Calculated properties

According to HSE06 on r2SCAN geometries, an O atom (bonded to 1 In and 2 Ga at 1.84 to 2.12 Å) in amorphous In-Ga oxide (In:Ga = 1:5) (defect-free, quenched sample 7) (remark: such values missed their lab check; a learned potential made the glass) has a C_Q (e²qQ/h) of ¹⁷O of 3.70 MHz.
According to DFT (r2SCAN), an O atom (bonded to 2 In and 2 Zn; 3.32 Å from the defect) at an O vacancy (charge +2; the missing O was bonded to 1 In and 2 Zn; nearest metals In at 2.1 Å, Zn at 2.3 Å, Zn at 2.4 Å, Zn at 3.1 Å and Zn at 3.1 Å) in amorphous oxide of In and Zn in the atomic ratio 1:5 (remark: such values missed their lab check; a learned potential made the glass) has a C_Q (e²qQ/h) of ¹⁷O of -2.17 MHz and an EFG asymmetry parameter η of 0.79.
At the LAK on r2SCAN geometries level, an O atom (bonded to 3 Ga and 1 Zn; to 2 Ga and 1 Zn without the defect; 3.94 Å from the defect) at an O vacancy (charge +2; the missing O was bonded to 2 Ga and 1 Zn; nearest metals Ga at 1.9 Å, Ga at 2.1 Å, Zn at 2.5 Å, Ga at 3.4 Å and Ga at 3.5 Å) in amorphous Ga-Zn oxide (Ga:Zn = 2:1) (remark: such values missed their lab check; a learned potential made the glass) shows a C_Q (e²qQ/h) of ¹⁷O of 3.65 MHz.
At the LAK on r2SCAN geometries level, an O atom (bonded to 1 In, 1 Ga and 1 Zn; to 1 In, 1 Ga and 2 Zn without the defect; 2.86 Å from the defect) at an O vacancy holding one H (charge +1; as H on metal; the missing O was bonded to 1 In and 2 Zn; nearest metals Zn at 1.7 Å, Zn at 1.7 Å, Zn at 2.8 Å, In at 3.0 Å and In at 3.3 Å) in amorphous In-Ga-Zn oxide (In:Ga:Zn = 1:1:4) (remark: such values missed their lab check; a learned potential made the glass; includes a lasting rearrangement of the glass) shows a C_Q (e²qQ/h) of ¹⁷O of 3.29 MHz.
According to HSE06 on r2SCAN geometries, an O atom (bonded to 2 In and 1 Ga; 3.34 Å from the defect) at an O vacancy with one H 3.4 Å away (charge -1; as H on metal; the missing O was bonded to 3 In and 1 Ga; the metals nearest to the vacant site are Ga at 1.5 Å, Zn at 1.9 Å, Ga at 2.2 Å, Zn at 3.2 Å and Ga at 3.3 Å) in a-InGaZnO$_{4}$ (remark: such values missed their lab check; a learned potential made the glass; metals trap two of the electrons, and in HSE06 such forms are almost never as stable as charge +1) has a C_Q (e²qQ/h) of ¹⁷O of 5.62 MHz.
According to DFT (r2SCAN), an O atom (bonded to 1 Ga and 3 Zn at 1.85 to 2.16 Å) in amorphous Ga-Zn oxide (Ga:Zn = 1:1) (defect-free, quenched sample 8) (remark: such values missed their lab check; a learned potential made the glass) has a C_Q (e²qQ/h) of ¹⁷O of 2.75 MHz and an EFG asymmetry parameter η of 0.38.
According to HSE06 on r2SCAN geometries, an O atom (bonded to 2 In and 2 Zn; 3.23 Å from the defect) at an O vacancy (charge +2; the missing O was bonded to 2 In and 2 Zn; nearest metals In at 2.2 Å, Zn at 2.3 Å, Zn at 2.5 Å, In at 2.7 Å and Zn at 2.9 Å) in amorphous In-Zn oxide (In:Zn = 1:1) (remark: such values missed their lab check; a learned potential made the glass; includes a lasting rearrangement of the glass) has a C_Q (e²qQ/h) of ¹⁷O of -1.91 MHz.
At the LAK on r2SCAN geometries level, an O atom (bonded to 4 In; to 3 In without the defect; 3.92 Å from the defect) at an O vacancy (charge 0; the missing O was bonded to 3 In and 1 Zn; nearest metals Zn at 1.8 Å, In at 1.8 Å, In at 2.5 Å, In at 2.7 Å and Zn at 3.8 Å) in amorphous oxide of In and Zn in the atomic ratio 2:1 (remark: such values missed their lab check; a learned potential made the glass) shows a C_Q (e²qQ/h) of ¹⁷O of 1.98 MHz.
At the DFT (r2SCAN) level, an O atom (bonded to 4 In at 2.08 to 2.25 Å) in amorphous oxide of In and Ga in the atomic ratio 2:1 (defect-free quenched configuration #4) (remark: such values missed their lab check; a learned potential made the glass) shows a C_Q (e²qQ/h) of ¹⁷O of -1.41 MHz and an EFG asymmetry parameter η of 0.48.
At the HSE06 on r2SCAN geometries level, an O atom (bonded to 1 In, 1 Ga and 1 Zn; 2.77 Å from the defect) at an O vacancy holding one H (charge +1; as H on metal; the missing O was bonded to 1 In, 1 Ga and 1 Zn; nearest metals In at 1.7 Å, Zn at 2.1 Å, Ga at 2.4 Å, In at 3.2 Å and In at 3.4 Å) in amorphous In-Ga-Zn oxide (In:Ga:Zn = 2:3:1) (remark: such values missed their lab check; a learned potential made the glass; includes a lasting rearrangement of the glass) shows a C_Q (e²qQ/h) of ¹⁷O of 4.06 MHz.
According to LAK on r2SCAN geometries, an O atom (bonded to 3 In; 2.77 Å from the defect) at an O vacancy holding two H (charge 0; as two H on metals; the missing O was bonded to 2 Ga; nearest metals Ga at 1.7 Å, Ga at 1.9 Å, Ga at 2.6 Å, In at 3.4 Å and In at 3.5 Å) in amorphous oxide of In and Ga in the atomic ratio 1:2 (remark: such values missed their lab check; a learned potential made the glass; includes a lasting rearrangement of the glass) has a C_Q (e²qQ/h) of ¹⁷O of 5.07 MHz.
At the DFT (r2SCAN) level, an O atom (bonded to 2 In and 2 Ga; 2.61 Å from the defect) at an O vacancy (charge 0; the missing O was bonded to 3 In and 1 Ga; nearest metals In at 1.6 Å, In at 2.0 Å, Ga at 2.4 Å, In at 2.4 Å and In at 3.7 Å) in amorphous oxide of In and Ga in the atomic ratio 1:1 (remark: such values missed their lab check; a learned potential made the glass) shows a C_Q (e²qQ/h) of ¹⁷O of -3.79 MHz and an EFG asymmetry parameter η of 0.29.
At the HSE06 on r2SCAN geometries level, an O atom (bonded to 2 Ga and 1 Zn; 3.79 Å from the defect) at interstitial H (charge -1; as H on metal; nearest metals Ga at 1.6 Å, Ga at 1.6 Å, Ga at 2.9 Å, Ga at 3.0 Å and Ga at 3.3 Å) in amorphous Ga-Zn oxide (Ga:Zn = 5:1) (remark: such values missed their lab check; a learned potential made the glass; usually not the lowest form at this charge) shows a C_Q (e²qQ/h) of ¹⁷O of 5.56 MHz.
At the HSE06 on r2SCAN geometries level, an O atom (neighbours In at 2.05 Å (which has 5 O), In at 2.15 Å (6 O), In at 2.22 Å (6 O); 2.71 Å from the defect) at interstitial H (charge -1; as H on metal; nearest metals In at 1.8 Å, Zn at 2.2 Å, In at 2.8 Å, In at 3.2 Å and In at 3.2 Å) in non-crystalline In–Ga–Zn oxide with [In]:[Ga]:[Zn] = 10:1:1 (remark: such values missed their lab check; a learned potential made the glass; usually not the lowest form at this charge; includes a lasting rearrangement of the glass) shows a C_Q (e²qQ/h) of ¹⁷O of 5.44 MHz and an EFG asymmetry parameter η of 0.82.
According to LAK on r2SCAN geometries, an O atom (neighbours Ga at 1.86 Å (which has 4 O), Ga at 2.09 Å (4 O), In at 2.17 Å (6 O), In at 2.33 Å (6 O); 2.36 Å from the defect) at an O vacancy (charge 0; the missing O was bonded to 1 In and 2 Ga; nearest metals In at 1.5 Å, Ga at 1.6 Å, Ga at 2.4 Å, Zn at 2.7 Å and In at 3.4 Å) in non-crystalline In–Ga–Zn oxide with [In]:[Ga]:[Zn] = 3:1:1 (remark: such values missed their lab check; a learned potential made the glass) has a C_Q (e²qQ/h) of ¹⁷O of -2.09 MHz and an EFG asymmetry parameter η of 0.50.
According to LAK on r2SCAN geometries, an O atom (bonded to 1 In and 3 Zn; 2.90 Å from the defect) at interstitial H (charge +1; as a hydroxyl; nearest metals Zn at 2.5 Å, Zn at 2.6 Å, Zn at 2.6 Å, Zn at 2.7 Å and Zn at 2.9 Å) in amorphous oxide of In and Zn in the atomic ratio 1:2 (remark: such values missed their lab check; a learned potential made the glass) has a C_Q (e²qQ/h) of ¹⁷O of -2.11 MHz.
At the DFT (r2SCAN) level, an O atom (bonded to 1 In and 2 Ga; 2.99 Å from the defect) at an O vacancy (charge 0; the missing O was bonded to 1 Ga and 2 Zn; nearest metals Zn at 1.5 Å, Ga at 1.7 Å, Zn at 1.9 Å, Ga at 3.2 Å and In at 3.6 Å) in non-crystalline In–Ga–Zn oxide with [In]:[Ga]:[Zn] = 1:4:1 (remark: such values missed their lab check; a learned potential made the glass; includes a lasting rearrangement of the glass; the sign means little, as η is near 1) shows a C_Q (e²qQ/h) of ¹⁷O of -4.99 MHz and an EFG asymmetry parameter η of 0.95.
According to HSE06 on r2SCAN geometries, an O atom (bonded to 4 Zn; 2.74 Å from the defect) at an O vacancy holding one H (charge -1; as H on metal; the missing O was bonded to 4 Zn; nearest metals Zn at 1.6 Å, Zn at 1.8 Å, Zn at 1.8 Å, Zn at 2.5 Å and Zn at 3.4 Å) in amorphous Ga-Zn oxide (Ga:Zn = 1:5) (remark: such values missed their lab check; a learned potential made the glass; metals trap two of the electrons, and in HSE06 such forms are almost never as stable as charge +1) has a C_Q (e²qQ/h) of ¹⁷O of -2.87 MHz.
According to DFT (r2SCAN), an O atom (bonded to 3 Ga at 1.87 to 1.91 Å) (the higher in coupling of 2 such) in a-Ga$_{2}$O$_{3}$ (defect-free quenched configuration #5) (remark: such values missed their lab check; a learned potential made the glass) has a C_Q (e²qQ/h) of ¹⁷O of 5.82 MHz and an EFG asymmetry parameter η of 0.16.
According to DFT (r2SCAN), an O atom (bonded to 1 In and 3 Zn; 3.93 Å from the defect) at interstitial H (charge -1; as H on metal; nearest metals Zn at 1.8 Å, In at 1.9 Å, Ga at 2.6 Å, Ga at 3.0 Å and In at 3.0 Å) in non-crystalline In–Ga–Zn oxide with [In]:[Ga]:[Zn] = 3:2:1 (remark: such values missed their lab check; a learned potential made the glass; usually not the lowest form at this charge) has a C_Q (e²qQ/h) of ¹⁷O of -2.07 MHz and an EFG asymmetry parameter η of 0.78.
At the DFT (r2SCAN) level, an O atom (bonded to 1 In, 1 Ga and 1 Zn; 2.73 Å from the defect) at an O vacancy with one H 2.1 Å away (charge -1; as H on metal; the missing O was bonded to 1 In, 1 Ga and 1 Zn; the metals nearest to the vacant site are Zn at 1.5 Å, Ga at 1.6 Å, In at 2.4 Å, Ga at 3.1 Å and Zn at 3.3 Å) in non-crystalline In–Ga–Zn oxide with [In]:[Ga]:[Zn] = 1:3:2 (remark: such values missed their lab check; a learned potential made the glass; the structure isn't a minimum in HSE06; metals trap two of the electrons, and in HSE06 such forms are almost never as stable as charge +1) shows a C_Q (e²qQ/h) of ¹⁷O of 4.00 MHz and an EFG asymmetry parameter η of 0.68.
At the HSE06 on r2SCAN geometries level, an O atom (bonded to 1 In, 2 Ga and 1 Zn at 1.88 to 2.22 Å) in non-crystalline In–Ga–Zn oxide with [In]:[Ga]:[Zn] = 1:2:1 (defect-free quenched configuration #8) (remark: such values missed their lab check; a learned potential made the glass) shows a C_Q (e²qQ/h) of ¹⁷O of 2.28 MHz.
At the HSE06 on r2SCAN geometries level, an O atom (bonded to 2 Ga and 2 Zn at 1.83 to 2.15 Å) in amorphous oxide of Ga and Zn in the atomic ratio 1:2 (defect-free quenched configuration #5) (remark: such values missed their lab check; a learned potential made the glass) shows a C_Q (e²qQ/h) of ¹⁷O of 2.82 MHz.
According to DFT (r2SCAN), an O atom (bonded to 3 In at 2.05 to 2.22 Å) in a-In$_{2}$O$_{3}$ (defect-free quenched configuration #6) (remark: such values missed their lab check; a learned potential made the glass) has a C_Q (e²qQ/h) of ¹⁷O of 4.10 MHz and an EFG asymmetry parameter η of 0.29.